First-principles data

Within r²SCAN, LiCu in Fd-3m is found to have a density of 4.68 g/cm^3, a formation energy with respect to competing phases of 42 meV/atom, a cohesive energy (E_coh) of 2.73 eV per atom and a N(E_F) of 0.35 per eV per atom.